Relaxed structures from a DFT study of a Ge dangling bond (backed by two Si and one Ge) near the interface of SiO2 on relaxed Si0.5Ge0.5(001)

They can include metastable forms and reference structures, such as a clean host or a free molecule. Learned potentials proposed many of the starting structures, and made any amorphous part.

A reaction's end (FGe47H4O72Si89, net moment 1 μB), relaxed in HSE06:
213
Lattice="11.1006 0 0 0 11.1006 0 0.0499 0.6202 30.3851" pbc="T T T"
O 10.424 5.576 0.156
O 10.953 0.37 0.348
O 5.382 9.192 0.412
Ge 6.649 1.166 0.521
Ge 1.687 7.332 0.498
O 3.549 10.963 0.459
Si 4.705 4.799 0.723
Si 0.97 1.478 0.792
Si 6.624 6.309 0.759
Si 9.935 10.28 0.826
Si 9.524 4.467 0.925
Si 5.859 8.315 1.714
Si 2.718 0.335 1.822
Ge 5.639 2.939 1.92
Si 2.858 5.754 1.891
Ge 0.116 8.577 1.945
Si 8.235 0.173 2.051
Ge 10.992 3.051 2.105
Si 8.198 5.661 2.344
Ge 4.238 7.204 3.231
Ge 4.13 1.607 3.293
Si 1.466 4.396 3.313
Si 6.984 9.754 3.303
Si 1.542 9.916 3.306
Ge 9.735 7.193 3.362
Ge 9.602 1.59 3.453
Si 6.937 4.175 3.557
Ge 5.536 11.194 4.64
Ge 0.041 0.143 4.691
Si 2.793 3.01 4.71
Ge 0.039 5.73 4.721
Ge 5.513 5.695 4.731
Si 2.867 8.553 4.7
Si 8.373 8.543 4.771
Si 8.334 2.934 4.927
Ge 1.435 1.581 6.089
Si 4.116 4.356 6.138
Ge 1.468 7.146 6.09
Ge 6.995 7.092 6.102
Si 4.167 9.899 6.118
Si 9.732 9.907 6.128
Ge 6.936 1.471 6.152
Si 9.739 4.364 6.156
Si 2.792 0.159 7.483
Ge 0.046 2.987 7.514
Ge 5.551 2.973 7.495
Si 2.77 5.715 7.51
Si 8.348 5.703 7.512
Ge 0.043 8.544 7.504
Ge 5.592 8.539 7.488
Si 8.354 11.224 7.524
Ge 4.134 1.57 8.891
Ge 9.715 1.563 8.888
Si 6.989 4.33 8.884
Si 1.433 4.353 8.904
Ge 4.155 7.128 8.87
Ge 9.7 7.126 8.887
Si 1.448 9.909 8.897
Si 6.996 9.884 8.902
Si 2.798 2.999 10.275
Si 8.36 2.977 10.263
Ge 5.562 5.704 10.255
Ge 11.097 5.69 10.272
Si 2.805 8.537 10.27
Si 8.336 8.53 10.279
Ge 0.037 11.261 10.3
Ge 5.582 11.269 10.266
Ge 1.436 7.093 11.637
Si 4.175 9.903 11.639
Si 9.698 9.886 11.649
Ge 1.449 1.611 11.694
Ge 7.002 1.592 11.669
Si 9.692 4.329 11.667
Si 4.154 4.352 11.654
Ge 6.962 7.122 11.664
Ge 5.613 3.065 13.046
Si 2.764 5.664 13.043
Si 8.309 5.682 13.019
Ge 11.093 8.478 13.008
Si 8.352 11.247 13.037
Si 2.869 11.285 13.024
Ge 0.022 3.027 13.097
Ge 5.538 8.541 13.063
Si 1.39 9.943 14.244
Ge 4.267 1.61 14.424
Ge 9.67 1.598 14.429
Ge 9.685 7.019 14.411
Ge 4.077 7.102 14.409
Si 7.012 9.87 14.418
Si 1.437 4.367 14.533
Si 6.945 4.459 14.508
Ge 0.047 11.244 15.71
Si 2.819 2.935 15.841
Si 8.316 3.041 15.792
Si 8.363 8.484 15.769
Ge 5.722 11.276 15.841
Ge 5.512 5.861 15.933
Ge 11.125 5.755 15.952
Si 2.884 8.205 16.177
Ge 3.638 10.363 16.775
Si 1.92 0.974 16.89
Si 10.182 9.445 16.916
Si 0.769 7.763 17.11
Si 7.139 1.599 17.182
Si 4.208 4.288 17.23
Ge 9.824 4.151 17.304
Si 6.94 7.333 17.281
H 3.633 7.496 17.285
H 10.821 3.08 17.771
O 8.351 0.966 18.114
O 7.643 6.185 18.184
Si 5.447 2.642 18.391
O 3.257 5.03 18.38
O 6.395 8.455 18.354
O 1.724 0.868 18.534
O 9.826 9.905 18.455
F 3.639 10.003 18.507
O 4.244 1.57 18.687
O 0.915 7.647 18.758
Si 8.766 5.411 19.043
Si 8.934 11.023 19.204
Si 2.848 1.528 19.503
O 0.862 5.169 19.53
Si 2.349 4.57 19.642
O 2.242 2.993 19.727
O 9.778 6.518 19.665
O 6.014 3.063 19.848
Si 0.276 6.644 19.846
Si 6.594 9.085 19.839
O 7.651 10.298 19.857
O 9.868 0.674 20.309
O 8.038 4.661 20.281
O 5.212 9.653 20.454
O 3.15 0.919 20.95
Si 6.613 4.158 20.855
O 5.54 5.36 20.932
O 7.109 7.944 20.887
O 2.945 5.053 21.05
O 3.927 7.436 21.082
O 0.634 7.111 21.342
Si 4.178 5.922 21.574
Si 4.362 8.901 21.604
Si 10.429 11.397 21.788
O 9.901 9.896 22.025
O 0.928 11.371 22.026
O 3.063 9.706 22.09
Si 2.527 11.232 22.201
O 6.824 3.438 22.269
Si 6.859 7.915 22.489
O 5.437 8.64 22.813
O 9.799 1.29 22.882
Si 0.516 6.89 22.932
O 6.881 6.401 23.032
O 4.187 5.814 23.187
O 10.976 5.458 23.299
O 8.013 8.657 23.289
Si 9.535 9.106 23.371
O 3.055 0.688 23.626
O 10.618 7.958 23.582
O 1.942 7.042 23.653
Si 6.525 3.024 23.795
O 5.133 2.239 23.927
Si 9.253 1.964 24.236
O 9.742 3.473 24.235
O 7.644 1.966 24.268
Si 3.193 6.324 24.359
Si 7.14 5.891 24.547
Si 10.076 4.99 24.553
Si 4.005 1.408 24.719
O 6.546 4.387 24.683
O 9.566 10.027 24.658
O 8.734 5.857 24.753
O 2.756 5.049 25.23
O 3.914 7.395 25.319
O 3.107 2.475 25.519
O 9.787 1.266 25.594
O 6.486 6.949 25.59
O 4.654 11.501 25.824
O 10.892 5.106 25.933
Si 10.134 10.823 25.895
O 0.636 10.626 26.03
Si 3.157 3.892 26.267
Si 5.168 7.565 26.323
O 5.245 9.123 26.765
O 4.587 4.174 26.959
Si 4.482 10.516 27.11
O 9.454 10.245 27.245
O 2.894 10.275 27.318
Si 1.426 10.898 27.419
O 2.13 3.856 27.486
Si 10.61 5.03 27.511
O 1.364 1.376 27.686
O 4.958 6.687 27.666
O 9.108 5.54 27.849
O 10.797 3.505 28.066
Si 5.148 5.142 28.118
O 0.57 6.028 28.229
Si 1.171 2.851 28.277
O 6.696 4.707 28.279
O 5.004 11.136 28.535
Si 10.149 9.694 28.595
O 0.608 10.164 28.606
O 10.206 8.099 28.745
Si 7.97 5.391 28.982
Si 0.157 7.048 29.416
O 4.406 4.987 29.547
H 7.429 2.304 29.674
O 7.442 6.788 29.657
O 1.58 2.826 29.831
O 9.329 10.31 29.835
O 8.579 4.443 30.164
Si 5.054 11.261 30.173
H 2.77 8.947 30.36
